r2SCAN-L predicts that Al4 N1 Sb3 in I-42m, #121 (+1.5% uniaxial strain along [110]) has a computed band gap Eg of 0.25 eV.